Si(100)-(2×1) slab fully H-capped at the dimers, one H per dimer atom, etch step (*Ge)2(*GeH)SiH + H(g) → (*Ge)(*GeH)SiH2 + *Ge• (H• breaking the Si-Ge back bond, from the Si side; Ge in place of three of the site's Si neighbours), periodic surface cell, 1.18 nm² in area
functional: r²SCAN+rVV10
remark: this method missed its lab check on barriers; no saddle was found; semilocal DFT tends to lower or remove radicals' barriers
energy barrier from the start of the reaction path: 0.00 eV

methylated amorphous SiO2 (a model of SiOCH), with 2.8 Si-CH3 and 1.4 OH per nm², carrying the product of O-H* + Mo(NtBu)2(NMe2)2 → O-Mo(NtBu)2(NMe2)* + HNMe2, reaction Mo(NtBu)2(NMe2)* + H2 → MoH(NtBu)(NHtBu)(NMe2)*, 1.45 nm² of surface per supercell
functional: HSE06-D3(BJ)//r²SCAN+rVV10
remark: not checked against measurements; one patch of a glass that a learned potential made; the reference surface relaxed to a lower form; the slab may have a lower form
activation energy from the adsorbed state: 1.54 eV
ETS − E(separated reactants): 1.46 eV
energy of the adsorbed products relative to the separated reactants: -0.16 eV